B1-SrO/B1-BaO (111) superlattice, 3/1 cation-layer stacking, stress-free, R3̄m symmetry, apc ≤ bpc ≤ cpc / PBEsol (remark: the same calculation in PBEsol on the r2SCAN+rVV10 structure missed its lab check) / ion-clamped dielectric constant in the a direction 4.01 / b-axis optical permittivity 4.01 / c-axis electronic dielectric constant 4.01
8-formula-unit KTaO₃ perovskite supercell with 2 Nb substituted for Ta, Cm structure, one quasi-random supercell, no external stress, pseudo-cubic axes a, b, c from shortest to longest / PBEsol on r2SCAN+rVV10 geometries (remark: this method missed its lab check) / ion-clamped dielectric constant in the a direction 5.60 / b-axis optical permittivity 5.60 / c-axis electronic dielectric constant 5.49
SrZrO₃-based perovskite alloy with 1 La on the Sr sublattice and 1 N on the O sublattice per 8 formula units, lowest in energy of the configurations tested, no applied stress, space group Pm, referred to pseudocubic axes a ≤ b ≤ c / PBEsol (remark: the same calculation in PBEsol on the r2SCAN+rVV10 structure missed its lab check) / ion-clamped dielectric constant in the a direction 4.87 / b-axis optical permittivity 4.85 / c-axis electronic dielectric constant 4.97
rock-salt MgO:(Li,F) with 1 Li_Mg and 1 F_O in 16 formula units, most favorable arrangement found, cell and ions relaxed, space group I4mm, referred to pseudo-cubic axes a ≤ b ≤ c / LDA (remark: the same calculation in PBEsol on the r2SCAN+rVV10 structure missed its lab check) / ion-clamped dielectric constant in the a direction 3.05 / b-axis optical permittivity 3.05 / c-axis electronic dielectric constant 3.05
Ruddlesden-Popper Sr4Zr3O10, (001) film at -2% biaxial strain, space group P21/c, the ideal Ruddlesden-Popper cell's axes a ≤ b / PBEsol (remark: the same calculation in PBEsol on the r2SCAN+rVV10 structure missed its lab check; the Ruddlesden-Popper cell can't hold tilts that may lower it) / ion-clamped dielectric constant in the a direction 4.48 / b-axis optical permittivity 4.48 / c-axis electronic dielectric constant 4.44
8-formula-unit SrZrO₃ perovskite supercell with 6 Sn substituted for Zr, single quasirandom supercell, fully relaxed at zero pressure, P21/m phase, pseudocubic lattice parameters a ≤ b ≤ c / PBEsol on r2SCAN+rVV10 geometries (remark: this method missed its lab check) / ion-clamped dielectric constant in the a direction 4.44 / b-axis optical permittivity 4.44 / c-axis electronic dielectric constant 4.40
8-formula-unit perovskite SrZrO₃ cell containing 1 Y and 1 Ta in place of Zr atoms, most favorable arrangement found, cell and ions relaxed, space group P1̄, referred to pseudo-cubic axes a ≤ b ≤ c / PBEsol on r2SCAN+rVV10 geometries (remark: this method missed its lab check) / ion-clamped dielectric constant in the a direction 4.60 / b-axis optical permittivity 4.62 / c-axis electronic dielectric constant 4.63
anatase TiO2 with 1 Zn for Ti and 1 interstitial Zn in 16 formula units, lowest arrangement found, stress-free, space group Pmm2, the ideal anatase cell's axes a ≤ b / LDA (remark: the same calculation in PBEsol on the r2SCAN+rVV10 structure missed its lab check; functionals give different space groups) / ion-clamped dielectric constant in the a direction 6.77 / b-axis optical permittivity 6.56 / c-axis electronic dielectric constant 6.08
SrTiO₃-based perovskite alloy with 4 Bi on the Sr sublattice and 4 Sc on the Ti sublattice per 8 formula units, disorder modeled by one SQS, zero external stress, Cc space group, a ≤ b ≤ c in pseudocubic notation / LDA (remark: the same calculation in PBEsol on the r2SCAN+rVV10 structure missed its lab check) / ion-clamped dielectric constant in the a direction 6.01 / b-axis optical permittivity 5.85 / c-axis electronic dielectric constant 5.85
a (111) superlattice of rock-salt MgO and ZnO, 2 and 2 cation planes in turn, stress-free, space group R-3m, pseudocubic axes a ≤ b ≤ c / LDA (remark: the same calculation in PBEsol on the r2SCAN+rVV10 structure missed its lab check) / ion-clamped dielectric constant in the a direction 3.99 / b-axis optical permittivity 3.99 / c-axis electronic dielectric constant 3.99
anatase TiO2 with 1 Zn for Ti and 2 Ta for Ti in 16 formula units, lowest arrangement found, stress-free, space group P-4m2, the ideal anatase cell's axes a ≤ b / LDA (remark: the same calculation in PBEsol on the r2SCAN+rVV10 structure missed its lab check) / ion-clamped dielectric constant in the a direction 6.53 / b-axis optical permittivity 6.53 / c-axis electronic dielectric constant 5.88
8-formula-unit perovskite SrHfO₃ cell containing 1 Zn and 2 Ta in place of Hf atoms, most favorable arrangement found, cell and ions relaxed, space group P1̄, referred to pseudo-cubic axes a ≤ b ≤ c / PBEsol (remark: the same calculation in PBEsol on the r2SCAN+rVV10 structure missed its lab check) / ion-clamped dielectric constant in the a direction 4.56 / b-axis optical permittivity 4.54 / c-axis electronic dielectric constant 4.56